Computed values

With RPBE + harmonic transition-state theory on rescaled rev-vdW-DF2 geometries and vibrations, we obtain for silicon in-diffusion at the stepped Mo(321) surface (silicon at 1.8 atoms/nm², surface-to-subsurface, from the lowest-energy surface site to the lowest-energy site 2.15–4.3 Å deep) (remark: not checked against measurements; a whole plane shifted sideways, so it may depend on the slab's size; a lower route may have been missed; the saddle leads to a state with a displaced host atom) a log10 of the rate constant in s⁻¹ (200 °C) of -57.4, a log10 of the rate constant in s⁻¹ (300 °C) of -45.3 and a log10 of the rate constant in s⁻¹ (400 °C) of -36.7.